Formula	Space group	Case	Method	Remark	Result
LaMg2Pd	Cmcm	r2SCAN structure, axes a < c < b	LAK + Boltzmann transport with a constant relaxation time	the same calculation in r2SCAN missed its lab check on Hall coefficients for a constant mean free path; the mean Hall coefficient's sign depends on the scattering that is assumed; so anisotropic that a polycrystal's value can lie far from the mean	initial slope dρ_H/dB of the ordinary Hall resistivity for B ∥ a at 295 K (negative if electron-like) 0.291 ×10⁻¹⁰ m³/C; 295 K ordinary Hall coeff. (low field, B along b, − for electrons, + for holes) -3.85 ×10⁻¹⁰ m³/C; ordinary part of the weak-field Hall coefficient at 295 K for H//c (RH < 0 if electron-like) -7.75 ×10⁻¹⁰ m³/C; ordinary ⟨RH⟩ (295 K, B → 0, orientation average) -3.77 ×10⁻¹⁰ m³/C
InP3	R-3m	r2SCAN structure	r²SCAN + SOC + Boltzmann transport with a constant mean free path	the same calculation in r2SCAN missed its lab check; the mean Hall coefficient's sign depends on the scattering that is assumed	initial slope dρ_H/dB of the ordinary Hall resistivity for B ∥ a at 295 K (negative if electron-like) 14.9 ×10⁻¹⁰ m³/C; ordinary part of the weak-field Hall coefficient at 295 K for H//c (RH < 0 if electron-like) 17.7 ×10⁻¹⁰ m³/C; ordinary ⟨RH⟩ (295 K, B → 0, orientation average) 15.8 ×10⁻¹⁰ m³/C
Rh2P	Fm-3m	r2SCAN structure	r²SCAN + Boltzmann transport with a constant relaxation time	this method missed its lab check on Hall coefficients for a constant mean free path	weak-field ordinary Hall coefficient at 295 K 1.90 ×10⁻¹⁰ m³/C
MgRuSn4	I4/mcm	geometry optimized at the r²SCAN level	r²SCAN + SOC + Boltzmann transport with a constant relaxation time	the same calculation in r2SCAN missed its lab check on Hall coefficients for a constant mean free path; the mean Hall coefficient's sign depends on the scattering that is assumed; so anisotropic that a polycrystal's value can lie far from the mean	initial slope dρ_H/dB of the ordinary Hall resistivity for B ∥ a at 295 K (negative if electron-like) 11.7 ×10⁻¹⁰ m³/C; ordinary part of the weak-field Hall coefficient at 295 K for H//c (RH < 0 if electron-like) 13.1 ×10⁻¹⁰ m³/C; ordinary ⟨RH⟩ (295 K, B → 0, orientation average) 12.2 ×10⁻¹⁰ m³/C
LuNiPb	P-62m	r2SCAN structure	r²SCAN + SOC + Boltzmann transport with a constant mean free path	the same calculation in r2SCAN missed its lab check; so anisotropic that a polycrystal's value can lie far from the mean	initial slope dρ_H/dB of the ordinary Hall resistivity for B ∥ a at 295 K (negative if electron-like) 0.676 ×10⁻¹⁰ m³/C; ordinary part of the weak-field Hall coefficient at 295 K for H//c (RH < 0 if electron-like) 30.1 ×10⁻¹⁰ m³/C; ordinary ⟨RH⟩ (295 K, B → 0, orientation average) 10.5 ×10⁻¹⁰ m³/C
Zr2Zn	I4/mmm	geometry optimized at the r²SCAN level	r²SCAN + Boltzmann transport with a constant mean free path	this method missed its lab check; the lattice has imaginary phonons at 295 K in one or more functionals	initial slope dρ_H/dB of the ordinary Hall resistivity for B ∥ a at 295 K (negative if electron-like) -1.67 ×10⁻¹⁰ m³/C; ordinary part of the weak-field Hall coefficient at 295 K for H//c (RH < 0 if electron-like) -1.22 ×10⁻¹⁰ m³/C; ordinary ⟨RH⟩ (295 K, B → 0, orientation average) -1.52 ×10⁻¹⁰ m³/C
YIrGe	Pnma	after r2SCAN structural relaxation, unit cell with b < a < c	HSE06 + Boltzmann transport with a constant relaxation time	the same calculation in r2SCAN missed its lab check on Hall coefficients for a constant mean free path; the mean Hall coefficient's sign depends on the scattering that is assumed	initial slope dρ_H/dB of the ordinary Hall resistivity for B ∥ a at 295 K (negative if electron-like) 10.4 ×10⁻¹⁰ m³/C; 295 K ordinary Hall coeff. (low field, B along b, − for electrons, + for holes) 5.44 ×10⁻¹⁰ m³/C; ordinary part of the weak-field Hall coefficient at 295 K for H//c (RH < 0 if electron-like) -2.40 ×10⁻¹⁰ m³/C; ordinary ⟨RH⟩ (295 K, B → 0, orientation average) 4.49 ×10⁻¹⁰ m³/C
ZrPtAl	P-62c	geometry optimized at the r²SCAN level	r²SCAN + Boltzmann transport with a constant relaxation time	this method missed its lab check on Hall coefficients for a constant mean free path; so anisotropic that a polycrystal's value can lie far from the mean	initial slope dρ_H/dB of the ordinary Hall resistivity for B ∥ a at 295 K (negative if electron-like) 0.247 ×10⁻¹⁰ m³/C; ordinary part of the weak-field Hall coefficient at 295 K for H//c (RH < 0 if electron-like) 21.8 ×10⁻¹⁰ m³/C; ordinary ⟨RH⟩ (295 K, B → 0, orientation average) 7.44 ×10⁻¹⁰ m³/C
Li5Tl2	R-3m	geometry optimized at the r²SCAN level	LAK + Boltzmann transport with a constant relaxation time	the same calculation in r2SCAN missed its lab check on Hall coefficients for a constant mean free path; a component's sign depends on the scattering that is assumed	initial slope dρ_H/dB of the ordinary Hall resistivity for B ∥ a at 295 K (negative if electron-like) -0.415 ×10⁻¹⁰ m³/C; ordinary part of the weak-field Hall coefficient at 295 K for H//c (RH < 0 if electron-like) 1.85 ×10⁻¹⁰ m³/C; ordinary ⟨RH⟩ (295 K, B → 0, orientation average) 0.339 ×10⁻¹⁰ m³/C
Sr2Bi3	Pnna	r2SCAN-optimized geometry, lattice parameters a > b > c	LAK + Boltzmann transport with a constant relaxation time	the same calculation in r2SCAN missed its lab check on Hall coefficients for a constant mean free path; without dispersion, so weakly bound layers or chains may lie too far apart; so anisotropic that a polycrystal's value can lie far from the mean	initial slope dρ_H/dB of the ordinary Hall resistivity for B ∥ a at 295 K (negative if electron-like) 3.27 ×10⁻¹⁰ m³/C; 295 K ordinary Hall coeff. (low field, B along b, − for electrons, + for holes) -14.2 ×10⁻¹⁰ m³/C; ordinary part of the weak-field Hall coefficient at 295 K for H//c (RH < 0 if electron-like) -12.2 ×10⁻¹⁰ m³/C; ordinary ⟨RH⟩ (295 K, B → 0, orientation average) -7.71 ×10⁻¹⁰ m³/C
Hf3Ir5B2	P4/mbm	geometry optimized at the r²SCAN level	r²SCAN + SOC + Boltzmann transport with a constant mean free path	the same calculation in r2SCAN missed its lab check; a component's sign depends on the scattering that is assumed; so anisotropic that a polycrystal's value can lie far from the mean; numerically unsure, as it hardly conducts in one direction	initial slope dρ_H/dB of the ordinary Hall resistivity for B ∥ a at 295 K (negative if electron-like) -0.623 ×10⁻¹⁰ m³/C; ordinary part of the weak-field Hall coefficient at 295 K for H//c (RH < 0 if electron-like) -183 ×10⁻¹⁰ m³/C; ordinary ⟨RH⟩ (295 K, B → 0, orientation average) -61.4 ×10⁻¹⁰ m³/C
AgAuTe4	P2/c	r2SCAN structure, axes b < a < c	r²SCAN + SOC + Boltzmann transport with a constant relaxation time	the same calculation in r2SCAN missed its lab check on Hall coefficients for a constant mean free path; without dispersion, so weakly bound layers or chains may lie too far apart; its Fermi surface is small, so slight doping could change this greatly; it has a gap, or nearly one, in some functional, so may be no metal; so anisotropic that a polycrystal's value can lie far from the mean	ordinary ⟨RH⟩ (295 K, B → 0, orientation average) -39.5 ×10⁻¹⁰ m³/C
LaRhSn	P-62m	r2SCAN structure	r²SCAN + SOC + Boltzmann transport with a constant relaxation time	the same calculation in r2SCAN missed its lab check on Hall coefficients for a constant mean free path	initial slope dρ_H/dB of the ordinary Hall resistivity for B ∥ a at 295 K (negative if electron-like) -0.331 ×10⁻¹⁰ m³/C; ordinary part of the weak-field Hall coefficient at 295 K for H//c (RH < 0 if electron-like) 7.76 ×10⁻¹⁰ m³/C; ordinary ⟨RH⟩ (295 K, B → 0, orientation average) 2.37 ×10⁻¹⁰ m³/C
Mg2Rh5GeB2	P4/mbm	r2SCAN structure	r²SCAN + Boltzmann transport with a constant mean free path	this method missed its lab check	initial slope dρ_H/dB of the ordinary Hall resistivity for B ∥ a at 295 K (negative if electron-like) 11.9 ×10⁻¹⁰ m³/C; ordinary part of the weak-field Hall coefficient at 295 K for H//c (RH < 0 if electron-like) 9.08 ×10⁻¹⁰ m³/C; ordinary ⟨RH⟩ (295 K, B → 0, orientation average) 11.0 ×10⁻¹⁰ m³/C
BaZn5	Cmcm	r2SCAN-optimized geometry, lattice parameters a > b > c	r²SCAN + SOC + Boltzmann transport with a constant mean free path	the same calculation in r2SCAN missed its lab check	initial slope dρ_H/dB of the ordinary Hall resistivity for B ∥ a at 295 K (negative if electron-like) 7.77 ×10⁻¹⁰ m³/C; 295 K ordinary Hall coeff. (low field, B along b, − for electrons, + for holes) 5.61 ×10⁻¹⁰ m³/C; ordinary part of the weak-field Hall coefficient at 295 K for H//c (RH < 0 if electron-like) -0.267 ×10⁻¹⁰ m³/C; ordinary ⟨RH⟩ (295 K, B → 0, orientation average) 4.37 ×10⁻¹⁰ m³/C
AuCu3-type YPd3	-	-	PBEsol + Boltzmann transport with electron-phonon scattering	the same calculation in r2SCAN missed its lab check on Hall coefficients for a constant mean free path	weak-field ordinary Hall coefficient at 295 K 0.769 ×10⁻¹⁰ m³/C; Hall mobility limited by electron-phonon scattering at T = 295 K 7.4 cm² V⁻¹ s⁻¹
Au2Ga	Cmc21	r2SCAN structure, axes a < c < b	HSE06 + Boltzmann transport with a constant mean free path	the same calculation in r2SCAN missed its lab check	initial slope dρ_H/dB of the ordinary Hall resistivity for B ∥ a at 295 K (negative if electron-like) -4.44 ×10⁻¹⁰ m³/C; 295 K ordinary Hall coeff. (low field, B along b, − for electrons, + for holes) 5.59 ×10⁻¹⁰ m³/C; ordinary part of the weak-field Hall coefficient at 295 K for H//c (RH < 0 if electron-like) 8.15 ×10⁻¹⁰ m³/C; ordinary ⟨RH⟩ (295 K, B → 0, orientation average) 3.10 ×10⁻¹⁰ m³/C
YSn2	Cmcm	at the r2SCAN equilibrium geometry, lattice constants ordered c < a < b	r²SCAN + Boltzmann transport with a constant relaxation time	this method missed its lab check on Hall coefficients for a constant mean free path; the mean Hall coefficient's sign depends on the scattering that is assumed	initial slope dρ_H/dB of the ordinary Hall resistivity for B ∥ a at 295 K (negative if electron-like) -1.01 ×10⁻¹⁰ m³/C; 295 K ordinary Hall coeff. (low field, B along b, − for electrons, + for holes) -0.895 ×10⁻¹⁰ m³/C; ordinary part of the weak-field Hall coefficient at 295 K for H//c (RH < 0 if electron-like) -0.984 ×10⁻¹⁰ m³/C; ordinary ⟨RH⟩ (295 K, B → 0, orientation average) -0.964 ×10⁻¹⁰ m³/C
Pt2Si3	P63/mmc	geometry optimized at the r²SCAN level	HSE06 + Boltzmann transport with a constant relaxation time	the same calculation in r2SCAN missed its lab check on Hall coefficients for a constant mean free path	initial slope dρ_H/dB of the ordinary Hall resistivity for B ∥ a at 295 K (negative if electron-like) 3.52 ×10⁻¹⁰ m³/C; ordinary part of the weak-field Hall coefficient at 295 K for H//c (RH < 0 if electron-like) 1.27 ×10⁻¹⁰ m³/C; ordinary ⟨RH⟩ (295 K, B → 0, orientation average) 2.77 ×10⁻¹⁰ m³/C
HfNiP	Pnma	r2SCAN structure, axes b < a < c	r²SCAN + Boltzmann transport with a constant mean free path	this method missed its lab check; a component's sign depends on the scattering that is assumed; the bands' parts of the mean Hall coefficient nearly cancel, so unequal scattering could change even its sign	initial slope dρ_H/dB of the ordinary Hall resistivity for B ∥ a at 295 K (negative if electron-like) 1.88 ×10⁻¹⁰ m³/C; 295 K ordinary Hall coeff. (low field, B along b, − for electrons, + for holes) 0.489 ×10⁻¹⁰ m³/C; ordinary part of the weak-field Hall coefficient at 295 K for H//c (RH < 0 if electron-like) 2.98 ×10⁻¹⁰ m³/C; ordinary ⟨RH⟩ (295 K, B → 0, orientation average) 1.78 ×10⁻¹⁰ m³/C
rock-salt ScSe	-	geometry optimized at the r²SCAN level	PBEsol + Boltzmann transport with a constant mean free path	the same calculation in r2SCAN missed its lab check; the lattice has imaginary phonons at 295 K in one or more functionals	weak-field ordinary Hall coefficient at 295 K -2.03 ×10⁻¹⁰ m³/C
A15 V3Sb	-	geometry optimized at the r²SCAN level	PBEsol + Boltzmann transport with a constant relaxation time	the same calculation in r2SCAN missed its lab check on Hall coefficients for a constant mean free path	weak-field ordinary Hall coefficient at 295 K 1.75 ×10⁻¹⁰ m³/C
YGaI	P-3m1	geometry optimized at the r²SCAN level	r²SCAN + SOC + Boltzmann transport with a constant mean free path	the same calculation in r2SCAN missed its lab check; without dispersion, so weakly bound layers or chains may lie too far apart; so anisotropic that a polycrystal's value can lie far from the mean	initial slope dρ_H/dB of the ordinary Hall resistivity for B ∥ a at 295 K (negative if electron-like) 57.9 ×10⁻¹⁰ m³/C; ordinary part of the weak-field Hall coefficient at 295 K for H//c (RH < 0 if electron-like) -74.4 ×10⁻¹⁰ m³/C; ordinary ⟨RH⟩ (295 K, B → 0, orientation average) 13.8 ×10⁻¹⁰ m³/C
YAuSi	P63/mmc	r2SCAN structure	HSE06 + Boltzmann transport with a constant mean free path	the same calculation in r2SCAN missed its lab check; the mean Hall coefficient's sign depends on the scattering that is assumed	initial slope dρ_H/dB of the ordinary Hall resistivity for B ∥ a at 295 K (negative if electron-like) -7.05 ×10⁻¹⁰ m³/C; ordinary part of the weak-field Hall coefficient at 295 K for H//c (RH < 0 if electron-like) 3.84 ×10⁻¹⁰ m³/C; ordinary ⟨RH⟩ (295 K, B → 0, orientation average) -3.42 ×10⁻¹⁰ m³/C
HfGeTe	P4/nmm	geometry optimized at the r²SCAN level	PBEsol + Boltzmann transport with a constant mean free path	the same calculation in r2SCAN missed its lab check; so anisotropic that a polycrystal's value can lie far from the mean	initial slope dρ_H/dB of the ordinary Hall resistivity for B ∥ a at 295 K (negative if electron-like) -14.4 ×10⁻¹⁰ m³/C; ordinary part of the weak-field Hall coefficient at 295 K for H//c (RH < 0 if electron-like) 1.09 ×10⁻¹⁰ m³/C; ordinary ⟨RH⟩ (295 K, B → 0, orientation average) -9.21 ×10⁻¹⁰ m³/C
C14 Laves phase KAu2	P63/mmc	geometry optimized at the r²SCAN level	r²SCAN + SOC + Boltzmann transport with a constant relaxation time	the same calculation in r2SCAN missed its lab check on Hall coefficients for a constant mean free path	initial slope dρ_H/dB of the ordinary Hall resistivity for B ∥ a at 295 K (negative if electron-like) -0.799 ×10⁻¹⁰ m³/C; ordinary part of the weak-field Hall coefficient at 295 K for H//c (RH < 0 if electron-like) -3.21 ×10⁻¹⁰ m³/C; ordinary ⟨RH⟩ (295 K, B → 0, orientation average) -1.60 ×10⁻¹⁰ m³/C
Li3Pd	Fm-3m	-	RPBE + Boltzmann transport with electron-phonon scattering	the same calculation in r2SCAN missed its lab check on Hall coefficients for a constant mean free path	weak-field ordinary Hall coefficient at 295 K 0.774 ×10⁻¹⁰ m³/C; Hall mobility limited by electron-phonon scattering at T = 295 K 7.4 cm² V⁻¹ s⁻¹
Zr7As4	C2/m	r2SCAN-optimized geometry with lattice parameters b < c < a	r²SCAN + SOC + Boltzmann transport with a constant mean free path	the same calculation in r2SCAN missed its lab check; a component's sign depends on the scattering that is assumed; so anisotropic that a polycrystal's value can lie far from the mean	ordinary ⟨RH⟩ (295 K, B → 0, orientation average) 1.87 ×10⁻¹⁰ m³/C
ThCr2Si2-type BaRh2As2	I4/mmm	geometry optimized at the r²SCAN level	r²SCAN + SOC + Boltzmann transport with a constant relaxation time	the same calculation in r2SCAN missed its lab check on Hall coefficients for a constant mean free path; the mean Hall coefficient's sign depends on the scattering that is assumed	initial slope dρ_H/dB of the ordinary Hall resistivity for B ∥ a at 295 K (negative if electron-like) 0.224 ×10⁻¹⁰ m³/C; ordinary part of the weak-field Hall coefficient at 295 K for H//c (RH < 0 if electron-like) 0.167 ×10⁻¹⁰ m³/C; ordinary ⟨RH⟩ (295 K, B → 0, orientation average) 0.205 ×10⁻¹⁰ m³/C
Heusler LuCu2In	Fm-3m	geometry optimized at the r²SCAN level	HSE06 + Boltzmann transport with a constant relaxation time	the same calculation in r2SCAN missed its lab check on Hall coefficients for a constant mean free path; the mean Hall coefficient's sign depends on the scattering that is assumed	weak-field ordinary Hall coefficient at 295 K -0.609 ×10⁻¹⁰ m³/C
Zr2NiP	P21/m	after r2SCAN structural relaxation, unit cell with b < a < c	r²SCAN + Boltzmann transport with a constant relaxation time	this method missed its lab check on Hall coefficients for a constant mean free path; so anisotropic that a polycrystal's value can lie far from the mean	ordinary ⟨RH⟩ (295 K, B → 0, orientation average) 1.59 ×10⁻¹⁰ m³/C
ScNi2Ga	Fm-3m	geometry optimized at the r²SCAN level	r²SCAN + Boltzmann transport with a constant mean free path	this method missed its lab check	weak-field ordinary Hall coefficient at 295 K 1.11 ×10⁻¹⁰ m³/C